Calculated properties

- Ni4CaSb2 in R-3m: HSE06 E_form -0.39 eV atom⁻¹
- HgPbBaO2Cl2 in Cm, keeping the BaPbHgO2Br2 lattice: PBEsol transverse acoustic velocity v_T in polycrystalline form 1.243 km s⁻¹, elastic-constant Debye temperature T_D 142.4 K
- C11H15AgCl2N2O2 in P1: rVV10 (remark: doubtful: the cell isn't fully relaxed) volume 9.9 Å^3/atom
- NbMoO5 in Pmma, on the lattice of IrMoO5: PBEsol+DMFT max. long-lived d moment (PM state) 0.208 μB, largest instantaneous d-shell moment m_inst 1.594 μB, quasiparticle mass enhancement 1/Z 1.171
- Ta3Hf3GeSi2 in P-62m: r2SCAN D_calc 12.61 g/cc, avg. NN distance r_NN 2.682 Å, a-axis lattice constant 7.126 Å, c-axis lattice parameter 3.616 Å, avg. NN distance at the Ta site (11 neighbors) 2.971 Å
- Zr6CN4O in C2: PBEsol volume 12.0 Å^3/atom
- Bi2Cr2Ra in I4/mmm, under 2 GPa: HSE06 density of states within about 0.2 eV of the Fermi energy 0.323 states/eV per atom, maximum local spin moment 3.988 μB
- Sc5Ge3 in P6_3/mcm, -1.5% isotropic strain within the (0001) plane: r2SCAN total energy per atom referenced to zero strain 7.178 meV atom⁻¹, average in-plane stress (tensile positive) -3.926 GPa
- TaWNiAl in F-43m: r2SCAN volume 14.9 Å^3/atom
- NbTe4 in P4/mcc: rSCAN (remark: doubtful: it includes the strain energy of another functional's geometry) E_form -0.36 eV atom⁻¹
- SnCs2O2 in P-1: MACE-MPA-0 (machine-learned potential) lowest zone-center optical phonon frequency (negative if imaginary) 26.47 cm^-1
- Be5Cd3S4Se4 in P3m1, under 16 GPa: MACE-MPA-0 (machine-learned potential) volume 16.6 Å^3/atom
- MoCrV2 in P4/mmm: r²SCAN+rVV10 density of states within about 0.2 eV of the Fermi energy 0.872 states/eV per atom, average electron speed at the Fermi level 4.988 10⁵ m/s
- Zr8Cu2AsP in P4/m: r2SCAN a-axis lattice constant 6.522 Å, c-axis lattice parameter 10.84 Å, D_calc 6.937 g/cc, avg. NN distance r_NN 2.757 Å, shortest bond length from Zr to its first coordination sphere 2.768 Å, maximum distance from Zr to its first-shell neighbors 3.530 Å
- Ga3CuPd4La2 in P-4m2: r2SCAN E_form -0.79 eV atom⁻¹
- Bi3Sc4Se in Cmmm: vdW-DF-cx density of states within about 0.2 eV of the Fermi energy 0.395 states/eV per atom
- Ni10Mg2As3P in C2, -1.5% isotropic strain within the (010) plane: r2SCAN density of states within about 0.4 eV of the Fermi energy 0.587 states/eV per atom, total energy per atom referenced to zero strain 3.942 meV atom⁻¹, average in-plane stress (tensile positive) -3.039 GPa
- HfRuCl6 in P-31m: r²SCAN+rVV10 elastic stiffness coefficient c33 89.71 GPa, elastic stiffness coefficient c44 5.44 GPa, Poisson's ratio (Hill) 0.267
- Al2Rh4FeMg in P4/mmm: HSE06 (remark: without LO-TO splitting) ω_max(Γ) 392 cm^-1
- HfPd in P4/nmm, +1.5% biaxial strain in the (110) plane: PET-OMat-S (machine-learned potential) total energy per atom referenced to zero strain 5.914 meV atom⁻¹, average in-plane stress (tensile positive) 3.324 GPa
- IrCoV2Si2 in P-4m2, ε_[110] = +2%, uniaxial: HSE06 computed electronic band gap 1.17 eV
- ZnMg3CsPAs2 in Pmm2, -1.5% biaxial strain parallel to (010), zero out-of-plane strain: GW (G₀W₀@r²SCAN) computed minimum direct energy gap 1.857 eV, median optical transition energy 5.044 eV
- PdSmGe in Cmcm: PBEsol computed electronic band gap 0.00 eV
- C6H10INO2 in P-1, under 2 GPa: HSE06+D3(BJ) (remark: doubtful) conduction-band effective mass 3.16 m₀
- LiCo2IO6 in R3, +1.5% biaxial strain in the (10-10) plane: r2SCAN volume 10.0 Å^3/atom
- plutonium oxyfluoride (PuOF) in P4/nmm: PBEsol+SOC magnetic moment per atom 1.56 μB/atom
- CrTi5MoN7 in R3m: r2SCAN E_form -1.53 eV atom⁻¹
- Fe13Ge3 in Pm-3m, ε_[111] = -3%, uniaxial: HSE06 density of states within about 0.4 eV of the Fermi energy 0.334 states/eV per atom, spin polarization near the Fermi level -29.21 %, maximum local spin moment 3.134 μB
- Sc2SmO4Cl in P4/mmm: HSE06 computed electronic band gap 0.00 eV
- C8H18N2Se4 in C2/m, keeping the C8H18N2S4 lattice: r²SCAN+rVV10 conduction-band effective mass 1.39 m₀
- SnIn2CaO6 in R-3: r²SCAN+rVV10 conduction-band effective mass 0.33 m₀
- PbCs2Te2 in Ibam, -1.2% isotropic strain within the (001) plane: PBEsol+D3(BJ) computed minimum direct energy gap 1.657 eV